Simulation summary

Crystal	Space group	System	Method	Remark	Result
Tl4InP3S3	#25	-	PBEsol+D3(BJ)	doubtful: it includes the strain energy of another functional's geometry	E_mix (ref. In5P3S3 and Tl5P3S3, both Pmm2) 9.226 meV per atom
LiZrIrGe	#216	-	vdW-DF-cx	without LO-TO splitting	highest phonon wavenumber at q = 0 (without LO–TO splitting) 427 cm⁻¹
ScPdCuSn	#216	-	r²SCAN	-	atomic volume 16.9 Å3/atom
In2SeS	#10	-	GGA-PBEsol	doubtful: it relaxed to a cell whose proportions differ from the given one's by over 8%	transverse elastic wave velocity in the polycrystal 1.856 km s⁻¹; Debye temperature derived from elastic moduli 211.8 K
K2NiCl4	#123	-	GGA-PBEsol	doubtful	hole effective mass (harmonic mean over directions) 5.204 m_0
Ni2MnCu	#15	-	HSE	not the ground state	atomic volume 12.5 Å3/atom
In2Ga3As3Sb2	#160	-	r²SCAN	-	formation energy per atom -0.29 eV per atom
BaPt4Cd	F-43m	on the lattice of BaPt4In	PET-OMat-S (machine-learned potential)	without LO-TO splitting	highest phonon wavenumber at q = 0 (without LO–TO splitting) 180 cm⁻¹
ScPt2Zn	#139	-2.25% uniaxial strain parallel to [100]	SCAN+rVV10	-	mean density of states in a window of roughly ±0.2 eV centred on E_F 0.283 states/eV per atom; avg. Fermi velocity v_F 8.011 10⁵ m/s; elastic strain energy 3.884 meV per atom; uniaxial stress (tension positive) -3.271 GPa
Ca2Au2PSb	P3m1	-	DFT-LDA	-	mean density of states in a window of roughly ±0.2 eV centred on E_F 0.219 states/eV per atom
BeGa2Te3Se	#1	-	GGA-PBEsol	-	electron band mass 0.47 m_0
Cd3SSeTe	Cm	-	Stillinger-Weber (force field)	-	B_0 51 GPa
foordite (tin niobate)	-	-	r²SCAN	without LO-TO splitting	highest phonon wavenumber at q = 0 (without LO–TO splitting) 894 cm⁻¹
Na2Al2SeS3	#1	-	GGA-PBEsol	-	formation energy per atom -1.15 eV per atom
Rb2AuI	#225	-	r²SCAN	without LO-TO splitting	highest phonon wavenumber at q = 0 (without LO–TO splitting) 74 cm⁻¹
Li2CdGeSe2Te2	#42	+2% equibiaxial strain in (010)	HSE	-	out-of-plane strain ε_⊥ for the (010) orientation -1.066 %
Ti2Mo2CN3	Imm2	-	HSE	doubtful: it includes the strain energy of another functional's geometry	formation energy per atom -0.85 eV per atom
Pb5SnTe6	#12	-	GGA-PBEsol	-	formation energy per atom -0.36 eV per atom
α-Rh2As	-	-	MS1	-	mean density of states in a window of roughly ±0.2 eV centred on E_F 0.323 states/eV per atom; avg. Fermi velocity v_F 8.700 10⁵ m/s
Li3InAg2At6	#157	-	HSE	-	electron band mass 0.59 m_0
KCd2InSe2S2	#42	-	GGA-PBEsol	doubtful	static dielectric constant ε_0 10.1
Sr2ScNbO6	#225	keeping the Sr2AlNbO6 lattice	DD-r²SCANH+SOC	-	calculated E_g (direct) 5.370 eV
Sc2InYN4	#10	-	HSE	-	atomic volume 12.4 Å3/atom
MgAgAs-type TiPtGe	-	-3% equibiaxial strain in (110)	HSE	-	calculated E_g (direct) 2.409 eV